Computed values

Q: What does PBEsol+DMFT at 600 K, paramagnetic give for CrTh₂N₃ (Immm)?
A: The DMFT local moment μ_loc (instantaneous) is 3.19 μB, the long-time local moment from DMFT is 2.90 μB and the paramagnetic DMFT band gap is 0.0 eV.